Calculated properties

| compound | case | functional | net magnetic moment μ [μB per atom] | measured |
|---|---|---|---|---|
| spinel Cr$_{2}$CdSe$_{4}$ | +2% [111] uniaxial strain | HSE06 | 0.9 | unstrained Cr2CdSe4 (spinel, Fd-3m): saturation moment per atom 0.854 μB |